Simulation summary

Crystal & Space group & Method & Result \\
\hline
tetragonal RbNbN$_2$ & I$\bar{4}$2d, #122 & PBE & magnetic moment 0.00 μ_B/atom \\
K3Ni6Ge2P4 & Cm & PBEsol, Reuss's bound at 300 K & B$_R$ (300 K, PBEsol) 34 GPa \\
Rb2Cu2ZrS4 & C2/m & r2SCAN & average volume per atom 21.9 Å3/atom \\
orthorhombic ZrVW & Amm2, #38 & PBE & density ρ 10.23 g cm⁻³; energy above the convex hull of competing phases 14 meV/atom; cohesive energy (E$_{coh}$) 6.73 eV/atom; DOS at the Fermi level 1.27 per eV per atom \\